Computed values

formula	system	method	remark	mixing energy relative to isostructural MoSe₂ and MoS₂ sheets [meV/atom]
Mo₃Se₅S	ultrathin sheet	PET-MAD-S 1.6 (machine-learned potential)	doubtful: the cell and its end members may not have kept one structure	-1.065
Mo₃Se₂S₄	ultrathin sheet	PBEsol	doubtful: it includes the strain energy of another functional's geometry	-2.469
Mo₃SeS₅	ultrathin sheet	WC	doubtful: it includes the strain energy of another functional's geometry	-0.284